{"compound": "α-cristobalite SiO2(101) with 4.9 single silanols per nm²", "system": "band of the rock of CH3 bonded to C (mixed with the C-C stretch of CH3 bonded to C; 2 modes per cell) at the reacting site after the step O-SiMe3* + SiH2(NEt2)2 → O-SiH2(NEt2)* + SiMe3(NEt2) (earlier: SiMe3(NMe2) binds at O-H and loses NMe2 as HNMe2), 1.6 nm² cell", "method": "rev-vdW-DF2", "remark": "not checked against measurements; the product may have lower forms", "integrated IR absorption intensity per cell, polarised along the surface normal [km/mol]": 83}